SevenNet-0 (machine-learned potential) gives MgTaRh2 (space group #123) (remark: doubtful: it relaxed to a cell whose proportions differ from the given one's by over 8%) a lowest optical phonon at the zone centre (negative if imaginary) of 63.50 cm⁻¹. DFT-PBEsol predicts that Ir2NiSi2 (space group #156) has a calculated band gap of 0.00 eV. DFT-PBEsol gives ordered Ta1.5Nb0.5O5 (space group #8) (at a pressure of 4 GPa) a volume of 13.6 Å³ per atom. DFT (LDA) predicts that L12 FePd3 has a net magnetic moment of 1.05 μB per atom. When it is measured, the saturation moment per atom is 1 μB (Cu3Au type, approximate value). MACE-MPA-0 (machine-learned potential) predicts that SrNi2SiGe (space group I4mm) has a bulk modulus of 62 GPa. DFT-r2SCAN predicts that CoCu3 (space group #221) (uudd state) (remark: doubtful) has an energy relative to the parallel start of -8.519 meV per Co atom. DFT-r2SCAN predicts that CdPbSSe (space group #160) has a volume of 31.7 Å³ per atom. DFT-PBEsol predicts that Ta2WSi3C6 (space group #156) (remark: doubtful: two programs disagree under PBEsol) has an extinction coefficient at 589 nm of 1.328. DFT-PBEsol gives In2AlP2As (space group Cm) a volume of 24.4 Å³ per atom. DFT-PBEsol gives LuBiH2O2S2 (space group #6) (in the YLuH2O2S2 lattice) (remark: doubtful) a hole mass (harmonic mean over directions) of 0.265 m_e. DFT-PBEsol gives Pt4AuCu5 (space group #123) a volume of 13.4 Å³ per atom. rMS-RPBEl gives YSc4GaN6 (space group P3m1) a mean electron effective mass of 0.30 electron masses.